First-principles data

Task: estimate the a mean-field microkinetic model on optB88-vdW//rev-vdW-DF2 (worse than guessing on published processes) result for thermal ALD of WSi2 on Si-terminated tetragonal WSi2(112) using WCl6 and then SiH4 (doses: 10 Pa for 2 s then 100 Pa for 10 s, with 5 s purges) (remark: this model missed its lab check; some by-products' volatility is assumed; saturation is unsure, as dense layers rebuild the surface; no growth of WSi2, with solid WCl4 favoured; that may be false, as this functional puts deposition too far uphill).
Answer: net areal density of Si atoms added per cycle at 100 °C 0.00 atoms/nm² and net areal density of W atoms added per cycle at 100 °C 0.00 atoms/nm²

Task: estimate the a mean-field microkinetic model on optB88-vdW//rev-vdW-DF2 (worse than guessing on published processes) result for thermal TiSi2 ALD with Ti(CH3)Cl3 as the precursor followed by Si2Cl6 and then H2 as co-reactants on the Si-terminated (111) face of C54 TiSi2 (doses: 10 Pa for 2 s then 100 Pa for 10 s then 100 Pa for 10 s, with 5 s purges) (remark: this model missed its lab check; the model has no sink for the precursor's carbon, so any that stays limits growth; saturation is unsure, as dense layers rebuild the surface; etching, with solid C favoured; that may be false, as this functional puts deposition too far uphill; the amount may depend on the film's assumed reach; etching may be this functional's error).
Answer: net areal density of Si atoms added per cycle at 400 °C -10 atoms/nm² and net areal density of Ti atoms added per cycle at 400 °C -5.0 atoms/nm²

Q: What does a mean-field microkinetic model on rev-vdW-DF2 (worse than guessing on published processes) give for thermal ALD of TaSi2 on Si-terminated TaSi2(10-12) from TaF5, then SiH4 (doses: 10 Pa for 2 s then 100 Pa for 10 s, with 5 s purges) (remark: this model missed its lab check; some by-products' volatility is assumed; saturation is unsure, as dense layers rebuild the surface; self-limited growth)?
A: The net areal density of Si atoms added per cycle at 200 °C is 9.9 atoms/nm² and the net areal density of Ta atoms added per cycle at 200 °C is 4.9 atoms/nm².